{"compound": "cubic ruthenium aluminide", "space_group": "Pm-3m", "system": "suspended (111)-oriented film, 0.78 nm in thickness,, 9 atomic layers, both faces Al-terminated, with 6.5 F atoms/nm² adsorbed in an ordered layer on the top face, 300 K, current along [1-21]", "method": "PBEsol on rescaled r2SCAN geometries", "remark": "not checked against measurements", "Sharvin conductance per unit width [G₀/nm]": 6.08, "area-normalized ballistic conductance [×10¹⁵ S/m²]": 0.609, "per-area ballistic conductance ratio (G/A)/(G/A)_bulk": 0.443, "conductivity ratio σ/σ_bulk assuming equal, constant relaxation times": 0.255, "ballistic conductance ratio G/G_clean (same crystallographic direction)": 1.14}
{"compound": "cubic rhodium", "space_group": "Fm-3m", "system": "suspended (110)-oriented film, 0.94 nm in thickness,, 7 atomic layers, 300 K, current along [001]", "method": "PBEsol on rescaled r2SCAN geometries", "remark": "not checked against measurements; functionals differ widely on its moments", "Sharvin conductance per unit width [G₀/nm]": 19.1, "area-normalized ballistic conductance [×10¹⁵ S/m²]": 1.58, "per-area ballistic conductance ratio (G/A)/(G/A)_bulk": 0.661, "conductivity ratio σ/σ_bulk assuming equal, constant relaxation times": 0.396}